Formula, System, Functional, Ge-F distance at the transition state (a bond that the reaction forms) [Å], F-C distance at the transition state (a bond that the reaction breaks) [Å], Lower bound on the transition state's imaginary frequency [cm-1]
H-terminated Ge(100)-(2×1) (one H per dimer atom), "etch step (*Ge)2(*GeH)Ge• + COF2(g) → (*Ge)2(*GeH)GeF + COF(g) (the dangling bond taking F from COF2), 1.28 nm² cell", r²SCAN+rVV10, 2.16, 1.53, 542